DFT results

LAK on r²SCAN geometries run on low-density non-crystalline InGaZnO₄ (mass density 5.53 g/cm³), O atom (bonded to 1 In, 1 Ga and 1 Zn at 1.87 to 2.03 Å), defect-free, quenched sample 1 (remark: such values missed their lab check; a learned potential made the glass) finished: nuclear quadrupole coupling constant C_Q of ¹⁷O = 3.73 MHz
LAK on r²SCAN geometries run on amorphous mixed oxide of indium, gallium and zinc in the atomic proportions 3:1:2, O atom (bonded to 2 In and 1 Zn; to 3 In and 1 Zn without the defect; 2.60 Å from the defect) at an O vacancy holding one H (charge +1; as H on metal; the missing O was bonded to 2 In and 1 Ga; nearest metals Ga at 1.8 Å, In at 2.2 Å, In at 2.4 Å, Ga at 3.4 Å and Zn at 3.5 Å) (remark: such values missed their lab check; a learned potential made the glass) finished: nuclear quadrupole coupling constant C_Q of ¹⁷O = 4.71 MHz
LAK on r²SCAN geometries run on amorphous GaZnO_x (Ga/Zn = 1/1), O atom (bonded to 2 Ga and 2 Zn; 3.28 Å from the defect) at interstitial H (charge -1; as a hydroxyl; nearest metals Ga at 2.4 Å, Ga at 2.5 Å, Zn at 2.5 Å, Ga at 2.7 Å and Ga at 2.9 Å) (remark: such values missed their lab check; a learned potential made the glass; metals trap two of the electrons, and in HSE06 such forms are almost never as stable as charge +1; includes a lasting rearrangement of the glass) finished: nuclear quadrupole coupling constant C_Q of ¹⁷O = 4.48 MHz
DFT-r2SCAN run on amorphous In-Ga-Zn oxide (In:Ga:Zn = 2:1:1), O atom (bonded to 1 In, 1 Ga and 2 Zn; to 3 In and 1 Ga without the defect; 3.79 Å from the defect) at an O vacancy holding one H (charge -1; as H on metal; the missing O was bonded to 3 In and 1 Zn; nearest metals In at 2.0 Å, In at 2.1 Å, Zn at 2.3 Å, In at 2.5 Å and Zn at 3.3 Å) (remark: such values missed their lab check; a learned potential made the glass; it may ionize in a larger cell; metals trap two of the electrons, and in HSE06 such forms are almost never as stable as charge +1; includes a lasting rearrangement of the glass) finished: nuclear quadrupole coupling constant C_Q of ¹⁷O = 2.67 MHz, quadrupolar asymmetry = 0.65
DFT-r2SCAN run on amorphous mixed oxide of indium, gallium and zinc in the atomic proportions 3:1:1, O atom (bonded to 3 In and 1 Ga at 1.90 to 2.24 Å), defect-free, quenched sample 4 (remark: such values missed their lab check; a learned potential made the glass) finished: nuclear quadrupole coupling constant C_Q of ¹⁷O = -1.87 MHz, quadrupolar asymmetry = 0.84
HSE06 on r²SCAN geometries run on amorphous mixed oxide of indium, gallium and zinc in the atomic proportions 1:1:4, O atom (bonded to 3 In and 1 Zn; 3.06 Å from the defect) at an O vacancy (charge +2; the missing O was bonded to 2 In and 2 Zn; nearest metals Zn at 2.4 Å, In at 2.4 Å, In at 2.4 Å, Zn at 2.9 Å and Zn at 3.4 Å) (remark: such values missed their lab check; a learned potential made the glass) finished: nuclear quadrupole coupling constant C_Q of ¹⁷O = -3.15 MHz